[vdW-DF] Mg2Ti3In (Amm2): average DOS within approximately ±0.4 eV of the Fermi level = 1.064 states/eV per atom
[HSE12] Ni6In2C (P4/mmm): average DOS within approximately ±0.4 eV of the Fermi level = 0.391 states/eV per atom